Simulation summary

- one N2 molecule on free-standing graphene with a 10-atom vacancy cluster (two fused rings) edged by 8 C-H groups (one H per rim carbon): transition-state theory on HSE06-D3(BJ) on r2SCAN+rVV10 geometries (remark: not checked against measurements; rough, by a factor of ten or more; no tunnelling) per-pore rate of crossing the membrane barrier as log₁₀(r/s⁻¹), from the free gas at 25 °C and 1 bar -0.3, per-pore rate of crossing the membrane barrier as log₁₀(r/s⁻¹), from the free gas at 400 °C and 1 bar 3.5